* Mg2SeTe(11-20) slab in R-3m, film 8.0 angstroms in thickness: DFT (LDA) ionization potential 4.91 eV
* CrNa2F4(010) slab in P21/c, film 9.4 angstroms in thickness: r2SCAN+rVV10 ionization potential 2.81 eV
* La2WN4 in Fddd, (010) surface, 10.6 Å film: DFT (PBEsol) ionization potential 4.08 eV
* tin disulfide, ultrathin sheet: DFT (r2SCAN) ionization potential 7.12 eV
* InScN2(010) slab in Pmc21, film 12.2 angstroms in thickness: TASK ionization potential 5.12 eV
* HfPo in P63/mmc, (10-10) surface, 6.4 Å film: HSEsol ionization potential 3.95 eV
* potassium dithiomolybdate(001) slab in C2/c, film 12.3 angstroms in thickness: r2SCAN+rVV10 ionization potential 6.03 eV
* AlCaSiH(11-20) slab in P3m1, film 4.1 angstroms in thickness: AM05 ionization potential 3.65 eV
* CdGePAs(010) slab in Cc, film 8.2 angstroms in thickness: DFT (r2SCAN) ionization potential 5.36 eV
* TaVO4(010) slab in P21/c, film 4.7 angstroms in thickness: DFT (PBEsol) ionization potential 5.15 eV
* Cs3AgF4 in Immm, (100) surface, 4.0 Å film: WC ionization potential 2.89 eV
* CaBa2S3(100) slab in Immm, film 8.6 angstroms in thickness: HLE17 ionization potential 4.98 eV
* TlRuTeO6(11-20) slab in P312, film 10.5 angstroms in thickness: DFT (PBEsol) ionization potential 5.81 eV
* BiMnCsCl6(11-20) slab in P312, film 6.8 angstroms in thickness: hybrid DFT (HSE06) ionization potential 7.73 eV
* ZrTiSnS6, neutral Sn vacancy in a sheet, 36-atom cell: DFT (PBEsol) ionization potential 6.30 eV
* RbScO2, (110) film, about 10 Å thick (on the ordered crystal's own axes): DFT (PBEsol) ionization potential 4.34 eV
* TiTl2Cl2Br4(001) slab in C2/m, film 11.7 angstroms in thickness: HISS+SOC ionization potential 7.70 eV
* double perovskite NbLuSr2O6(010) slab, film 8.7 angstroms in thickness: DFT (r2SCAN) ionization potential 5.78 eV
* Fr4OCl2, film with its surfaces parallel to the (100) planes, roughly 14 angstroms thick, using the ordered phase's crystallographic axes, outermost francium atoms replaced by cesium: hybrid DFT (HSE06) ionization potential 2.75 eV
* barium azide(010) slab in P21/m, film 10.8 angstroms in thickness: hybrid DFT (HSE06) ionization potential 6.01 eV
* Ba2HgAsBi(100) slab in Cmc21, film 4.8 angstroms in thickness: DFT (PBEsol) ionization potential 2.59 eV
* Hg3SeTe2(010) slab in Imm2, film 6.8 angstroms in thickness: hybrid DFT (HSE06) ionization potential 5.46 eV
* Co2CuSrF8(010) slab in Cmmm, film 10.8 angstroms in thickness: HISS ionization potential 7.91 eV
* ZnKSb(11-20) slab in P-6m2, film 11.2 angstroms in thickness: r2SCAN+SOC ionization potential 3.78 eV
* GaNbF6(001) slab in Fm-3m, film 4.5 angstroms in thickness: DFT (LDA) ionization potential 8.53 eV
* VK2Br6(001) slab in C2/m, film 11.8 angstroms in thickness: DFT (r2SCAN) ionization potential 6.16 eV
* In5NP2Sb2 in R3m, (11-20) surface, 4.2 Å film: DFT (PBEsol) ionization potential 5.25 eV
* Zn4BeS5(11-20) slab in R3m, film 7.4 angstroms in thickness: hybrid DFT (HSE06) ionization potential 6.86 eV
* InCdAsS(11-20) slab in R3m, film 12.7 angstroms in thickness: DFT (PBEsol) ionization potential 5.31 eV
* Sn2SrBa2Sb4(010) slab in C2/m, film 10.7 angstroms in thickness: DFT (r2SCAN) ionization potential 3.28 eV
* Al2In3N4As(11-20) slab in R3m, film 7.0 angstroms in thickness: DFT (PBEsol) ionization potential 4.91 eV
* silicon monotelluride in C2, ultrathin sheet, 3-layer slab: vdW-DF-cx ionization potential 4.21 eV